According to PET-MAD, by classical dynamics, Ca2 Nb1 O6 Sc1 [#146] (element: O, temperature: 1200, vacancies: 2) has an activation energy for O diffusion with 2% O vacancies from MD with a universal potential of 0.50 eV.